Simulation summary

compound; case; theory; shortest In-In distance in the cluster [angstrom]; d_min(O_surf) [angstrom]; Bader charge transfer from the cluster to the support (positive when the cluster loses electrons) [e]; Hirshfeld-partitioned net spin moment on the supported cluster [μ_B]; energy to detach the cluster from the support with its shape held frozen (positive if bound) [eV]
In_4 on Mo(110)-(2×1)-O (0.5 ML, threefold hollow sites); lowest heaped or upright form; r2SCAN+rVV10; 3.10; 2.38; 1.24; 0.0; 6.12